Calculated properties

| Compound | Symmetry | Case | experimental value | Theory | Result |
|---|---|---|---|---|---|
| WReTe4 | P-6m2 | at 1.5 GPa | - | r2SCAN+rVV10 | lattice constant a 3.591 Å; lattice constant c 13.53 Å; density 9.679 g/cm³; mean distance to the nearest neighbour 2.701 Å; shortest distance from Te to its first shell of neighbours 2.671 Å; longest distance from Te to its first shell of neighbours 2.730 Å |
| Mn5FeSn2 | Amm2 | +2.4% biaxial strain in the (010) plane | - | GGA-PBE | lattice constant a 4.404 Å; lattice constant b 5.367 Å; lattice constant c 9.642 Å; density 8.276 g/cm³; mean distance to the nearest neighbour 2.513 Å; shortest distance from Fe to its first shell of neighbours 2.440 Å |
| Ba2TiSnO6 | Amm2, no. 38 | [001] axis strained uniaxially by +1% | - | r²SCAN | lattice constant a 8.058 Å; lattice constant b 5.795 Å; lattice constant c 5.878 Å; density 6.501 g/cm³; mean distance to the nearest neighbour 2.131 Å; shortest distance from Ba to its first shell of neighbours 2.822 Å |
| WMoTe4 | P-6m2, no. 187 | biaxially strained by +3% in the (0001) plane | - | rev-vdW-DF2 | lattice constant a 3.641 Å; lattice constant c 13.88 Å; density 8.234 g/cm³; mean distance to the nearest neighbour 2.755 Å; shortest distance from Mo to its first shell of neighbours 2.753 Å; longest distance from Mo to its first shell of neighbours 2.753 Å |
| ZrTi5N6 | C2/m, no. 12 | - | - | GGA-PBE | lattice constant a 5.288 Å; lattice constant b 9.161 Å; lattice constant c 5.287 Å; density 5.704 g/cm³; mean distance to the nearest neighbour 2.113 Å; β of the conventional cell 109.5 ° |
| ScGaAl2N4 | Cm, no. 8 | under an applied pressure of 2.5 GPa | - | GGA-PBE | lattice constant a 11.80 Å; lattice constant b 3.229 Å; lattice constant c 5.593 Å; density 3.976 g/cm³; mean distance to the nearest neighbour 1.926 Å; shortest distance from Al to its first shell of neighbours 1.880 Å |
| CuGaBr4 | P2/m | - | - | r2SCAN+D3(BJ) | lattice constant a 6.132 Å; lattice constant b 3.739 Å; lattice constant c 6.454 Å; density 5.081 g/cm³; mean distance to the nearest neighbour 2.545 Å; β of the conventional cell 90.67 ° |
| TiPtSe4 | C2/m, no. 12 | - | - | PBE+D3(BJ) | lattice constant a 12.73 Å; lattice constant b 3.617 Å; lattice constant c 6.075 Å; density 7.439 g/cm³; mean distance to the nearest neighbour 2.543 Å; β of the conventional cell 116.9 ° |
| BaY2MnO5 | I4/mcm | - | - | PBE+U | lattice constant a 6.607 Å; lattice constant c 11.77 Å |
| cubic PbZrO3 | - | - | a = 4.16 Å (cubic perovskite, paraelectric, 523 K), density 7.9826 g/cm³ (cubic perovskite, 520 K, X-ray density from lattice constant) | r²SCAN | lattice constant a 4.162 Å; density 7.982 g/cm³; mean distance to the nearest neighbour 2.253 Å; shortest distance from Pb to another atom 2.943 Å |
| V2NbMoO8 | Cmmm, no. 65 | [001] axis strained uniaxially by +1.6% | - | GGA-PBEsol | lattice constant a 6.556 Å; lattice constant b 6.678 Å; lattice constant c 5.796 Å; density 5.480 g/cm³; mean distance to the nearest neighbour 1.947 Å; shortest distance from V to its first shell of neighbours 1.935 Å |
| SrCr2Sn3 | P21212, no. 18 | - | - | GGA-PBE | lattice constant a 5.999 Å; lattice constant b 6.003 Å; lattice constant c 8.325 Å |
| In4GaP3Sb2 | R3m, no. 160 | - | - | GGA-PBEsol | lattice constant a 4.269 Å; lattice constant c 52.90 Å; density 5.164 g/cm³; mean distance to the nearest neighbour 2.576 Å |
| Sn2GeTe3 | P-3m1, no. 164 | [0001] axis strained uniaxially by +1% | - | GGA-PBE | lattice constant a 4.400 Å; lattice constant c 11.03 Å; density 6.222 g/cm³; mean distance to the nearest neighbour 3.111 Å; shortest distance from Te to its first shell of neighbours 3.037 Å; longest distance from Te to its first shell of neighbours 3.191 Å |
| SrFePbBi | I4/mmm, no. 139 | - | - | GGA-PBEsol | lattice constant a 4.449 Å; lattice constant c 21.92 Å; density 8.567 g/cm³; mean distance to the nearest neighbour 2.958 Å |
| Pb2ZrNbO6 | P4mm, no. 99 | biaxially strained by +2.4% in the (001) plane | - | r²SCAN | lattice constant a 5.941 Å; lattice constant c 4.134 Å; density 7.905 g/cm³; mean distance to the nearest neighbour 2.104 Å; shortest distance from Pb to its first shell of neighbours 2.554 Å; longest distance from Pb to its first shell of neighbours 2.554 Å |